Formula & Space group & Theory & V/N [Å³ per atom] \\
\hline
cubic At1 Ba2 Na1 O6 & Fm-3m & PET-MAD-S 1.6+D3(BJ) (machine-learned potential) & 15.1 \\